DFT results

When a C atom (bonded to 3 H and C; one of 2 alike) of intact adsorbed acetone on bare TiN(100) surface (surface coverage 0.86 nm⁻²) is calculated with r2SCAN ΔSCF on r2SCAN+rVV10 geometries (remark: not checked against measurements), the initial-state part of the C 1s shift (relative to C bonded to 3 H and C in gaseous acetone, after adding the adsorbate-free surface's work function) is -1.19 eV.